First-principles data

Within DFT (r2SCAN), orthorhombic erbium cobalt carbide ErCoC2 (Amm2) is found to have a ρ of 8.99 g/cm^3, an energy above the convex hull of competing phases of -64 meV per atom and a DOS at E_F of 0.35 per eV per atom.

monoclinic gadolinium lutetium molybdenum oxide Gd7LuMo12O48 (Cm) was studied in DFT (r2SCAN), where its ρ equals 4.54 g/cm^3, its energy above the convex hull of competing phases equals 11 meV per atom and its energy of cohesion equals 6.17 eV per atom.

Within DFT (r2SCAN), Tm3Co2Si7 (Cmmm) is found to have a ρ of 7.15 g/cm^3, an energy above the convex hull of competing phases of 40 meV per atom and a DOS at E_F of 0.46 per eV per atom.

trigonal silver aluminum tungsten oxide Ag8Al7WO16 (P-3m1) was studied in DFT (r2SCAN), where its ρ equals 6.77 g/cm^3, its energy above the convex hull of competing phases equals 174 meV per atom, its energy of cohesion equals 5.17 eV per atom and its DOS at E_F equals 0.14 per eV per atom.

tetragonal Hf2In intermetallic (I4/mcm) was studied in DFT (r2SCAN), where its ρ equals 11.72 g/cm^3, its energy above the convex hull of competing phases equals 114 meV per atom, its energy of cohesion equals 5.15 eV per atom and its DOS at E_F equals 0.80 per eV per atom.

Mg2SCl2 (P-3m1) was studied in DFT (r2SCAN), where its ρ equals 2.40 g/cm^3, its energy above the convex hull of competing phases equals 2 meV per atom and its energy of cohesion equals 3.75 eV per atom.

K3Pd3P2 (R-3m) was studied in DFT (r2SCAN), where its ρ equals 4.36 g/cm^3, its energy above the convex hull of competing phases equals -15 meV per atom, its energy of cohesion equals 3.22 eV per atom and its DOS at E_F equals 0.47 per eV per atom.

Within DFT (r2SCAN), cubic ordered In1.5Ga0.5O3 (Ia-3) (spin polarization neglected) is found to have a ρ of 6.91 g/cm^3 and an energy of cohesion of 4.58 eV per atom.

Y7BiV8O32 (I-4) was studied in r2SCANh, where its ρ equals 5.12 g/cm^3 and its energy above the convex hull of competing phases equals 23 meV per atom.

Within DFT (r2SCAN), tetragonal Ba3SiO5 (I4/mcm) is found to have a ρ of 5.75 g/cm^3, an energy above the convex hull of competing phases of -5 meV per atom and an energy of cohesion of 5.93 eV per atom.

Within r2SCAN+U, orthorhombic holmium chromium oxide HoCrO3 (Pnma) is found to have a ρ of 8.13 g/cm^3 and an energy above the convex hull of competing phases of -58 meV per atom.

tetragonal mercury indium aluminum selenide HgInAlSe4 (I-4) was studied in r2SCAN+rVV10, where its ρ equals 5.71 g/cm^3, its energy above the convex hull of competing phases equals 2 meV per atom and its energy of cohesion equals 3.26 eV per atom.

tetragonal barium zirconium nitride BaZrN2 (P4/nmm) was studied in DFT (r2SCAN), where its ρ equals 5.83 g/cm^3, its energy above the convex hull of competing phases equals -136 meV per atom and its energy of cohesion equals 5.86 eV per atom.

hexagonal VHSe2 (P6_3/mmc) was studied in r2SCAN+rVV10, where its ρ equals 5.79 g/cm^3, its energy above the convex hull of competing phases equals 29 meV per atom and its energy of cohesion equals 3.79 eV per atom.

rhombohedral thorium tantalum carbide ThTaC2 (R-3m) was studied in DFT (r2SCAN), where its ρ equals 12.60 g/cm^3, its energy above the convex hull of competing phases equals 118 meV per atom, its energy of cohesion equals 7.76 eV per atom and its DOS at E_F equals 0.33 per eV per atom.

Within r2SCANh, Ca32Ti7NbN32 (P1) is found to have a ρ of 3.16 g/cm^3 and an energy above the convex hull of competing phases of 1 meV per atom.